PBEsol predicts that PtCo2Fe3 in P-3m1, #164 has an energy of formation of 0.00 eV/atom.
LDA predicts that Ti3CaBa2O9 in Cmmm, #65 (remark: doubtful: it includes the strain energy of another functional's geometry) has an energy of formation of -3.66 eV/atom.